Computed values

[r²SCAN] Ba5In2Bi [#140], (001) surface, outermost layer Bi, subsurface 2 Ba: workfunction = 3.7 eV
[r²SCAN] NdAuSn [#186], (10-12) surface, outermost layer a half-occupied layer of Au, subsurface Sn and 2 Nd: workfunction = 3.4 eV
[r²SCAN] Cr3Rh [#223], (110) surface, outermost layer a half-occupied layer of Rh, subsurface Cr: workfunction = 4.1 eV
[r²SCAN] Ba4Al3Ge5 [#187], (0001) surface, outermost layer AlGe, subsurface Ba, AlGe and Ba: workfunction = 4.6 eV
[r²SCAN] VPd2 [#71], (001) surface, outermost layer Pd, subsurface V: workfunction = 4.7 eV
[r²SCAN] CaNi2Ge2 [#139], (001) surface, outermost layer Ca, subsurface Ge: workfunction = 2.5 eV
[r²SCAN] Ca4ScZn5 [#123], (110) surface, outermost layer Ca4ScZn5, subsurface Ca4ScZn5: workfunction = 3.2 eV
[r²SCAN] delta2-molybdenum mononitride, (0001) surface, outermost layer Mo, subsurface N: workfunction = 4.8 eV; vs observed: MoN (phase not stated): work function 5.33 eV (capacitor top electrode material)
[r²SCAN] Zr2FeNiIr2Al2 [#115], (100) surface, outermost layer ZrFeIrAl, subsurface ZrNiIrAl: workfunction = 4.2 eV
[r2SCAN+rVV10] Pb2Bi2Te5 [#164], (10-11) surface, outermost layer Te, subsurface Bi and Te: workfunction = 4.9 eV
[r²SCAN] LaRh3B [Pm-3m], (100) surface, ending in LaRh over Rh2B: workfunction = 3.1 eV
[r²SCAN] SrCa2Ag [#63], (001) surface, outermost layer Ca, subsurface SrAg: workfunction = 2.7 eV
[r²SCAN] beta-protactinium hydride, (100) surface, outermost layer a half-occupied layer of H, subsurface Pa: workfunction = 2.8 eV
[r²SCAN] V2MnRu [#123], (102) surface, outermost layer V2MnRu, subsurface V2MnRu: workfunction = 4.6 eV
[r²SCAN] SrPdGe2Si [#107], (101) surface, outermost layer a half-occupied layer of Sr, subsurface Ge and Si: workfunction = 2.8 eV
[r²SCAN] Gd2CCl [R-3m], (0001) surface, ending in Cl over Gd: workfunction = 4.8 eV
[r²SCAN] Hf2NiAl8 [#123], (100) surface, outermost layer Hf2NiAl3, subsurface 5 Al: workfunction = 4.3 eV
[r²SCAN] Ca3NbO6 [#14], (001) surface, outermost layer a half-occupied layer of O, subsurface O and CaNb: workfunction = 5.7 eV
[r²SCAN] CsK2 [#194], (10-10) surface, outermost layer Cs2K, subsurface 2 K: workfunction = 2.1 eV
[r²SCAN] ScNiCuSi2 [I-4m2], (001) surface, ending in half a plane of Sc over Si: workfunction = 3.3 eV
[r²SCAN] Sr2Ru2Ge2N [C2/m], (20-1) surface, ending in half a plane of N over Sr: workfunction = 2.8 eV
[r²SCAN] Ni4Ir3 [I4/mmm], (103) surface, ending in Ni over Ni and Ir: workfunction = 4.8 eV
[r²SCAN] ZnGeAsP [#160], (0001) surface, outermost layer Zn, subsurface P: workfunction = 3.2 eV
[r²SCAN] Hf2Ta2C3 [#12], (001) surface, outermost layer Hf, subsurface C: workfunction = 3.2 eV
[r²SCAN] Er5NiPb3 [P63/mcm], (10-10) surface, ending in Pb over Er: workfunction = 4.1 eV
[r²SCAN] Ca5Ge3 [#140], (001) surface, outermost layer a half-occupied layer of Ge, subsurface 2 Ca: workfunction = 3.9 eV
[r²SCAN] LaAuSn [#186], (0001) surface, outermost layer Au, subsurface Sn: workfunction = 4.8 eV
[r²SCAN] Nb4NiP [P4/mcc], (100) surface, ending in Nb over Nb and Ni: workfunction = 3.6 eV
[r²SCAN] EuCuP [#194], (10-11) surface, outermost layer Eu, subsurface Cu: workfunction = 2.5 eV
[r²SCAN] La2Mo2O7 [#58], (010) surface, outermost layer O, subsurface La, O and MoO: workfunction = 3.1 eV
[r²SCAN] Ni3P2 [#12], (201) surface, outermost layer Ni, subsurface P: workfunction = 4.8 eV
[r²SCAN] MnCo4Al5 [P4/mmm], (001) surface, ending in Mn over Al: workfunction = 3.7 eV